{"compound": "La12Mo11ReON35", "space_group": "P1, no. 1", "method": "HSEsol", "calculated band gap [eV]": 1.11}
{"compound": "OsSbAs", "space_group": "Pmn21, no. 31", "method": "HSE06", "calculated band gap [eV]": 1.08}
{"compound": "Zr4Ta9C11", "space_group": "P-1, no. 2", "method": "r²SCAN", "ρ [g/cm^3]": 11.73, "decomposition energy (negative if stable) [meV/atom]": 4, "energy of cohesion [eV atom⁻¹]": 8.25, "density of states at the Fermi level [per eV per atom]": 0.25}
{"compound": "Mg24Cd6AuGaS32", "space_group": "P-43m", "method": "r²SCANh", "volume per atom [Å³/atom]": 23.0}
{"compound": "V2GaB2", "space_group": "Cmmm, no. 65", "method": "PBEsol", "E_f [eV atom⁻¹]": -0.57}
{"compound": "HfOS", "space_group": "P4/nmm", "method": "r²SCAN+rVV10", "calculated band gap [eV]": 1.47}
{"compound": "chalcopyrite zinc silicon arsenide(102)", "method": "r²SCAN", "surface energy [J m-2]": 0.81}
{"compound": "TlDyS2", "space_group": "R-3m, no. 166", "method": "HSE06", "volume per atom [Å³/atom]": 26.2}